{"compound": "B2 nickel monoaluminide", "system": "+0.8% biaxial strain in the (110) plane", "method": "PET-MAD-S 1.6 (machine-learned potential)", "energy relative to the unstrained cell [meV/atom]": 1.420, "mean in-plane stress, positive in tension [GPa]": 2.411}
{"compound": "HZO (HfZrO₄)", "space_group": "Pc", "system": "+2% biaxial strain in the (010) plane", "method": "PET-OMat-S (machine-learned potential)", "energy relative to the unstrained cell [meV/atom]": 12.27, "mean in-plane stress, positive in tension [GPa]": 8.552}
{"compound": "C15 ZrMo2", "space_group": "Fd-3m", "system": "-0.8% uniaxial strain along [110]", "method": "EAM (force field)", "energy relative to the unstrained cell [meV/atom]": 0.876, "uniaxial stress, positive in tension [GPa]": -1.942}
{"compound": "B2 In1 N3", "space_group": "Cmc2₁", "system": "+1.5% biaxial strain in the (100) plane", "method": "DFT-PBEsol", "energy relative to the unstrained cell [meV/atom]": 8.047, "mean in-plane stress, positive in tension [GPa]": 10.12}
{"compound": "Sn2Si3Ge5", "space_group": "Imm2", "system": "+3% uniaxial strain along [010]", "method": "vdW-DF-cx", "energy relative to the unstrained cell [meV/atom]": 7.136, "uniaxial stress, positive in tension [GPa]": 2.988}
{"compound": "Mg1 O2 Zn1", "space_group": "C2/m", "system": "+1% uniaxial strain along [010]", "method": "r2SCAN+D3(BJ)-ATM", "energy relative to the unstrained cell [meV/atom]": 0.823, "uniaxial stress, positive in tension [GPa]": 2.720}
{"compound": "ScGaO3", "space_group": "R32", "system": "+2% biaxial strain in the (0001) plane", "method": "DFT-PBE", "energy relative to the unstrained cell [meV/atom]": 9.313, "mean in-plane stress, positive in tension [GPa]": 6.859}
{"compound": "Al1 Ga3 O6", "space_group": "Cm", "system": "-1.5% biaxial strain in the (001) plane", "method": "DFT-PBEsol", "energy relative to the unstrained cell [meV/atom]": 5.036, "mean in-plane stress, positive in tension [GPa]": -4.851}
{"compound": "Ga1 In4 Sb5", "space_group": "Imm2", "system": "-1.2% uniaxial strain along [001]", "method": "DFT (r2SCAN)", "energy relative to the unstrained cell [meV/atom]": 0.662, "uniaxial stress, positive in tension [GPa]": -0.515}
{"compound": "In2 N3 Y1", "space_group": "C2/c", "system": "-3% biaxial strain in the (001) plane", "method": "DFT (r2SCAN)", "energy relative to the unstrained cell [meV/atom]": 30.98, "mean in-plane stress, positive in tension [GPa]": -12.71}
{"compound": "C1 Ga2 S1", "space_group": "P3m1", "system": "+2% biaxial strain in the (0001) plane", "method": "PET-OMAD-S (machine-learned potential)", "energy relative to the unstrained cell [meV/atom]": 9.711, "mean in-plane stress, positive in tension [GPa]": 4.729}
{"compound": "Ge2 N1 O1 P1", "space_group": "Cc", "system": "+3.6% biaxial strain in the (001) plane", "method": "DFT-PBEsol", "energy relative to the unstrained cell [meV/atom]": 14.20, "mean in-plane stress, positive in tension [GPa]": 3.847}